Computed values

* RbNa6Zn8InF24 (R3): HSE calculated energy band gap 4.3 eV
* Sr$_8$GeSi$_7$P$_{16}$ (I$\bar{4}$, No. 82): HSE calculated energy band gap 1.9 eV
* HfTi4N (C2/c): HSE calculated energy band gap 0.0 eV
* Cs2Ni3Se4 (Ibam): r²SCAN calculated energy band gap 0.3 eV
* Ba$_3$SiO$_4$ (I4/mcm, No. 140): HSE calculated energy band gap 0.0 eV
* PbW2O8 (P213): HSE calculated energy band gap 4.1 eV
* MgNiO2 (P4/m): HSE calculated energy band gap 4.8 eV
* Mg8Hg6AlRuTe16 (Cm): HSE calculated energy band gap 0.7 eV